First-principles data

Q: What does DFT (PBEsol) give for the (100) surface of Sr3Mg2Zn7 (C2/m) (14.0 Å film)?
A: The γ_surf is 0.75 J/m^2.

Q: What does r2SCAN+SOC give for the (100) surface of Zr5TiC6 (C2/m) (6.9 Å film) (remark: doubtful: it includes the strain energy of another functional's geometry)?
A: The γ_surf is 1.64 J/m^2.

Q: What does PET-OMAD-S (machine-learned potential) give for the In3P2As(100) surface (C2, no. 5) (slab thickness = 12.6 Å)?
A: The γ_surf is 0.61 J/m^2.

Q: What does HISS give for the NiHf2C(110) surface (Cmcm, no. 63) (slab thickness = 13.1 Å) (remark: doubtful: it includes the strain energy of another functional's geometry)?
A: The γ_surf is 2.85 J/m^2.

Task: estimate the DFT (PBEsol) result for the Bi3Ca2(110) surface (C2/m, no. 12) (slab thickness = 12.0 Å).
Answer: γ_surf 0.46 J/m^2

Q: What does r2SCAN meta-GGA give for the InAuLa(001) surface (Pnma, no. 62) (slab thickness = 12.3 Å)?
A: The γ_surf is 1.06 J/m^2.

Task: estimate the HISS result for the Al3Mn4Ta(110) surface (P4/mmm, no. 123) (slab thickness = 4.2 Å) (remark: doubtful: it includes the strain energy of another functional's geometry).
Answer: γ_surf 1.50 J/m^2

Task: estimate the r2SCAN meta-GGA result for the SnPd2Ti2(10-11) surface (R-3m, no. 166) (slab thickness = 11.1 Å).
Answer: γ_surf 1.71 J/m^2

Q: What does DFT (PBEsol) give for the Zn5Pd(010) surface (Amm2, no. 38) (slab thickness = 4.2 Å)?
A: The γ_surf is 1.32 J/m^2.

Q: What does r2SCAN+D3(BJ)+SOC give for the Sr5N2S2(110) surface (C2/m, no. 12) (slab thickness = 13.4 Å) (remark: doubtful: it includes the strain energy of another functional's geometry)?
A: The γ_surf is 0.83 J/m^2.

Q: What does r2SCAN+SOC give for the Ti2HfN2(010) surface (Immm, no. 71) (slab thickness = 6.1 Å) (remark: doubtful: it includes the strain energy of another functional's geometry)?
A: The γ_surf is 1.95 J/m^2.

Task: estimate the DFT (PBEsol) result for the double perovskite NbInSr2O6(010) surface (P2_1/c, no. 14) (slab thickness = 11.5 Å).
Answer: γ_surf 1.18 J/m^2

Task: estimate the r2SCAN+rVV10 result for the CrNa2KO4(100) surface (I-42m, no. 121) (slab thickness = 11.5 Å) (remark: doubtful: it includes the strain energy of another functional's geometry).
Answer: γ_surf 0.58 J/m^2

Q: What does DFT (PBEsol) give for the CdPb2S3(001) surface (Cmcm, no. 63) (slab thickness = 5.8 Å)?
A: The γ_surf is 0.18 J/m^2.

Task: estimate the PET-OMat-S (machine-learned potential) result for the (100) surface of Zr6MoAg (C2/m) (4.7 Å film).
Answer: γ_surf 1.30 J/m^2

Task: estimate the EAM (force field) result for the NiPt8(100) surface (I4/mmm, no. 139) (slab thickness = 16.5 Å).
Answer: γ_surf 2.54 J/m^2

Q: What does r2SCAN+D3(BJ) give for the Al3PdSc3Si2(10-10) surface (P-62m, no. 189) (slab thickness = 17.1 Å)?
A: The γ_surf is 1.72 J/m^2.

Q: What does HSE06 hybrid DFT give for the (100) surface of AgNi2GaF8 (Cmmm) (10.0 Å film)?
A: The γ_surf is 0.48 J/m^2.

Task: estimate the r2SCAN meta-GGA result for the NiRu4V3(100) surface (I4/mmm, no. 139) (slab thickness = 4.2 Å).
Answer: γ_surf 2.63 J/m^2

Q: What does DFT (PBEsol) give for the (001) surface of BaSnF6 (Fm-3m) (9.1 Å film)?
A: The γ_surf is 0.23 J/m^2.

Q: What does HSE06 hybrid DFT give for the Zr2N2Te(11-20) surface (P6_3/mmc, no. 194) (slab thickness = 5.5 Å) (remark: doubtful: it includes the strain energy of another functional's geometry)?
A: The γ_surf is 1.01 J/m^2.

Task: estimate the DFT (PBEsol) result for the Al5Co2Hf(100) surface (I4/mmm, no. 139) (slab thickness = 7.9 Å).
Answer: γ_surf 2.21 J/m^2

Task: estimate the DFT (PBEsol) result for the ZnCs4As2(11-20) surface (R-3m, no. 166) (slab thickness = 6.2 Å).
Answer: γ_surf 0.17 J/m^2

Task: estimate the PET-OMAD-S (machine-learned potential) result for the In3ZnAg3(0001) surface (P6_3/mmc, no. 194) (slab thickness = 4.5 Å).
Answer: γ_surf 0.80 J/m^2

Task: estimate the HISS+SOC result for the Mo2WVSi8(010) surface (Cmm2, no. 35) (slab thickness = 3.9 Å) (remark: doubtful: it includes the strain energy of another functional's geometry).
Answer: γ_surf 2.79 J/m^2

Q: What does r2SCAN+SOC give for the (110) surface of VMoRu (P4/nmm) (8.5 Å film) (remark: doubtful: it includes the strain energy of another functional's geometry)?
A: The γ_surf is 2.72 J/m^2.

Task: estimate the HSE06 hybrid DFT result for the Sn2AgAuCo(11-20) surface (P3m1, no. 156) (slab thickness = 4.3 Å) (remark: doubtful: it includes the strain energy of another functional's geometry).
Answer: γ_surf 0.31 J/m^2

Q: What does r2SCAN meta-GGA give for the (010) surface of CdZnSSe (Pm) (6.0 Å film)?
A: The γ_surf is 0.39 J/m^2.

Task: estimate the r2SCAN meta-GGA result for the (100) surface of AlSb (P42/mnm) (7.5 Å film).
Answer: γ_surf 0.21 J/m^2

Q: What does DFT-LDA give for the MnCrV3(001) surface (Cmcm, no. 63) (slab thickness = 8.1 Å) (remark: doubtful: it includes the strain energy of another functional's geometry)?
A: The γ_surf is 3.45 J/m^2.

Task: estimate the DFT-LDA result for the HfGeN2O(010) surface (Cc, no. 9) (slab thickness = 6.2 Å) (remark: doubtful: it includes the strain energy of another functional's geometry).
Answer: γ_surf 1.37 J/m^2

Q: What does vdW-DF-cx give for the AgScGe(11-20) surface (P-6m2, no. 187) (slab thickness = 6.5 Å) (remark: doubtful: it includes the strain energy of another functional's geometry)?
A: The γ_surf is 1.51 J/m^2.